With r2SCAN, we obtain for antipolar orthorhombic (Pbca) HfO2 with Tb on 12.5% of the cation sites and compensating vacancies on 3.12% of the O sites (stress-free, one quasi-random Hf28Tb4O62 cell) (remark: not checked against measurements) an energy difference from the polar Pca2_1 phase, E − E(Pca2_1) of -2.3 meV per formula unit. Calculations on the gas-phase ion-pair formation e⁻ + GaCl2(NMe2) → GaCl2⁻ + NMe2⁺ (rearranged) + e⁻ with r2SCAN-D4//ωB97X-D3(BJ) (remark: not checked against measurements) yield a reaction threshold energy from thermochemistry at 0 K of 5.95 eV. Calculations on the reaction Ir(EtCp)(cod)* + O* → Ir(cyclo[C(CHCH3)CHCHCHCH])(cod)* + OH* on Ir(111) (cod: 1,5-cyclooctadiene) with harmonic transition-state theory on r2SCAN+rVV10//rev-vdW-DF2 (remark: the same calculation in rev-vdW-DF2 missed its lab check on barriers; an adsorbate's ring lies on the surface, and has nearly left its metal) yield a common logarithm of the rate constant of the back reaction in s⁻¹ per site, at 300 °C and unit coverages of -22.7. With RPBE, we obtain for interstitial B at the coincidence interface of tetragonal MoSi2(110) with bcc Ta(110) (areal solute density 1/1.06 nm⁻², commensurate 3:7 surface cells, θ = 24.7°, ε(Ta) = 1.4%, -3.1%) (remark: not checked against measurements; an idealized interface, with no sites tried inside the Ta) a ground-state-site segregation energy from an interstitial site in bulk MoSi2 (negative if energetically favourable) of -2.10 eV. Calculations on As on Ga's site at the Ga core of the Lomer edge dislocation in GaP in F-43m (Burgers vector 1/2⟨110⟩, line along ⟨110⟩, glide plane (001), core structure: 5/7 ring, one defect per 15.4 Å of line) with dielectric-dependent r2SCAN hybrid on r2SCAN geometries (remark: the same calculation in r2SCAN missed its lab check in Si; includes the potential of a charged line, which depends on the cell; the crystal between the cell's cores is strongly sheared) yield a binding energy to the dislocation (positive = attractive) for a mid-gap Fermi level, charge state +2 at the core and +1 in the bulk of 2.11 eV. Calculations on an ordered monolayer of the carboxylic acid C12H24O2 (R-COOH → RCOO* + H*, R = undecyl, H* on a surface anion) on uncovered (110) surface of TiO2 with the rutile structure (Γ = 3.49 molecules nm⁻², 2/cell) with rev-vdW-DF2 (remark: sensitive to the slab's thickness) yield a N_gauche in the tails of 0 per cell, an average number of bonds between adsorbate and surface, Nb of 1.5 per molecule and an avg. bond length, adsorbate O to substrate Ti of 2.07 Å. Calculations on the recoil ejection of NH2 from the surface of AlN(0001) with NH2 on three in four of the top Al atoms and NH3 on the rest (1.00 nm² cell, 0 K, one simulation of a 5.31 eV kick along the outward normal to the whole NH2 unit, which is anchored by 1 N-Al bond and whose N sits 0.57 Å below the top atom) with r2SCAN molecular dynamics yield a normal kinetic energy of NH2 at 75.41 fs of 0.75 eV and a normal kinetic energy of NH2 at 93.41 fs of 0.62 eV. Calculations on N(O)-Hf(Al) in corundum (Al2O3) (charge +1, spin 1/2, about C1 symmetry, nucleus: O with 4 Al at 1.86 to 1.98 Å, 2.66 Å from the atom with the most spin) with HSE06 yield a ¹⁷O Fermi contact term of -3.54 MHz, a uniaxial hyperfine constant b of the oxygen-17 nucleus (A∥ = a + 2b) of -3.59 MHz, a ¹⁷O CQ of 2.50 MHz, an EFG asymmetry (Vxx − Vyy)/Vzz of 0.45, a spin density integrated over the atom's Voronoi cell of 0.018 electrons and a s-orbital spin population in the atom's PAW sphere of 0.001 electrons. Calculations on an O atom (neighbours Ga at 1.96 Å (which has 5 O), Zn at 2.04 Å (5 O), In at 2.11 Å (6 O), Ga at 2.16 Å (5 O)) in amorphous In-Ga-Zn-O (In:Ga:Zn = 1:3:2) (defect-free, melt-quenched sample 8, broadened by 1 eV, energy scale aligned to the experimental peak of ZnO) with LAK with a full core hole on r2SCAN geometries (remark: such values missed their lab check; a learned potential made the glass) yield an O K-edge absorption threshold (taken at a cross-section of 0.25 Mb) of 531.73 eV, an intensity-weighted mean energy of the O K-edge absorption (528–548 eV) of 539.01 eV, an O K-edge NEXAFS peak position (1st of 4) of 534.1 eV, an E_peak (O K-edge XAS, 2nd of 4 peaks) of 539.7 eV, an energy of the 3rd of 4 peaks in the O K-edge XAS spectrum of 543.1 eV and an O K-edge XANES peak energy (peak 4 of 4) of 546.4 eV. With r2SCAN, we obtain for an excess hydrogen atom in a-Ru80P20 (averaged over cells, highest saddle of the easiest percolating path) (remark: a learned potential made the glass) a distance from H to the nearest host atom of 1.71 Å and a nearest-neighbour count of H of 3.7. Calculations on Ru substituting on the Co sublattice at the symmetric Σ9 (221)[1-10] tilt grain boundary in C1 (fluorite) CoSi2 (area per solute atom of 1.27 nm²) with PBEsol (remark: not checked against measurements; the fracture surfaces are metastable) yield a Rice-Wang embrittlement energy per solute atom, signed negative for embrittlers and positive for cohesion enhancers, solute not redistributed after cleavage of 0.25 eV. With r2SCAN+rVV10, we obtain for Zn/Ge co-substituted wurtzite GaN with cation-site fractions of 16.7% Zn and 16.7% Ge (zero stress, one Ga32Zn8Ge8N48 special quasirandom structure (SQS)) a mean N charge state from Bader partitioning, positive for electron loss of -1.65 e.